Simulation summary

- MgFeGa (#129): r2SCAN meta-GGA site-resolved magnetic moment (Mg) -0.05 μ_B, site-resolved magnetic moment (Fe) 2.59 μ_B, site-resolved magnetic moment (Ga) -0.10 μ_B
- CrMn₄Co₁₀Si₅ (#166): r2SCAN meta-GGA site-resolved magnetic moment (Cr) 1.99 μ_B
- Rb2UPuO6 (Fm-3m): r2SCAN+U site-resolved magnetic moment (U) 0.04 μ_B, site-resolved magnetic moment (Pu) 3.57 μ_B
- YCoSb (#62): r2SCAN meta-GGA site-resolved magnetic moment (Y) -0.12 μ_B, site-resolved magnetic moment (Co) 1.33 μ_B, site-resolved magnetic moment (Sb) 0.04 μ_B
- La₁₂Si₅Bi (#71): r2SCAN meta-GGA site-resolved magnetic moment (Bi) -0.06 μ_B
- SrCo2SbF8 (P-1): r2SCAN+U site-resolved magnetic moment (Co) 2.25 μ_B
- CePuO₄ (#166): r2SCAN meta-GGA site-resolved magnetic moment (Ce) 0.07 μ_B, site-resolved magnetic moment (Pu) 3.62 μ_B
- Ca₂TiIrO₆ (#14): r2SCAN meta-GGA site-resolved magnetic moment (Ti) -0.03 μ_B, site-resolved magnetic moment (Ir) 0.44 μ_B
- Rb3Eu(BO3)2 (Pnnm): r2SCAN meta-GGA site-resolved magnetic moment (Eu) 6.01 μ_B
- GdOs₂B₂ (#70): r2SCAN meta-GGA site-resolved magnetic moment (Gd) 7.00 μ_B, site-resolved magnetic moment (Os) -0.05 μ_B
- WFeIr₂ (#47): r2SCAN meta-GGA site-resolved magnetic moment (W) -0.18 μ_B, site-resolved magnetic moment (Fe) 2.99 μ_B, site-resolved magnetic moment (Ir) 0.10 μ_B
- Ti₂Fe₃Ir (#194): r2SCAN meta-GGA site-resolved magnetic moment (Ti) -0.95 μ_B, site-resolved magnetic moment (Fe) 2.57 μ_B, site-resolved magnetic moment (Ir) 0.38 μ_B
- Ca₂V(PO₄)(P₂O₇) (#14): r2SCAN+U site-resolved magnetic moment (V) 1.55 μ_B
- CuCrF₆ (#2): r2SCAN+U site-resolved magnetic moment (Cu) -0.83 μ_B, site-resolved magnetic moment (Cr) 1.62 μ_B
- FeInAlF₆ (#5): r2SCAN+U site-resolved magnetic moment (Fe) 3.50 μ_B
- CoNi₆Zn₃ (#11): r2SCAN meta-GGA site-resolved magnetic moment (Co) 1.98 μ_B
- Co17Ni12 (I-43m): r2SCAN meta-GGA site-resolved magnetic moment (Ni) 0.78 μ_B
- C₈H₁₂N₂NiO₄S (#26): r2SCAN+rVV10 site-resolved magnetic moment (Ni) 1.63 μ_B
- Ba₄SrAg (#11): r2SCAN meta-GGA site-resolved magnetic moment (Sr) 0.10 μ_B
- Ta4Cr2C3As3 (C2/c): r2SCAN meta-GGA site-resolved magnetic moment (Cr) 2.31 μ_B
- Cs₂NaNpCl₆ (#87): r2SCAN+rVV10 site-resolved magnetic moment (Np) 3.67 μ_B
- SrTiVO₅ (#15): r2SCAN+U site-resolved magnetic moment (Ti) 0.06 μ_B, site-resolved magnetic moment (V) 0.70 μ_B
- CeZnB₅O₁₀ (#14): r2SCAN+U site-resolved magnetic moment (Ce) 0.94 μ_B
- Ni₂RhS₄ (#74): r2SCAN meta-GGA site-resolved magnetic moment (Rh) 0.05 μ_B
- mangangordonite (MnAl₂(PO₄)₂(OH)₂·8H₂O): r2SCAN+U site-resolved magnetic moment (Mn) 4.29 μ_B
- Fe₂Ni₈Sn (#12): r2SCAN meta-GGA site-resolved magnetic moment (Fe) 3.11 μ_B
- CoPd₂Au (#123): r2SCAN meta-GGA site-resolved magnetic moment (Co) 2.25 μ_B, site-resolved magnetic moment (Pd) 0.26 μ_B
- Ba₆PtZn₂ (#14): r2SCAN meta-GGA site-resolved magnetic moment (Zn) 0.08 μ_B
- ThMn12-type LaFe₁₂: r2SCAN meta-GGA site-resolved magnetic moment (La) -0.38 μ_B
- Li₄CrHf₃S₈ (#166): r2SCAN meta-GGA site-resolved magnetic moment (Cr) 3.36 μ_B, site-resolved magnetic moment (Hf) -0.03 μ_B
- Zr₆Co₅Ru (#65): r2SCAN meta-GGA site-resolved magnetic moment (Ru) 0.26 μ_B
- Tl₂CdRuO₆ (#146): r2SCAN meta-GGA site-resolved magnetic moment (Ru) 1.24 μ_B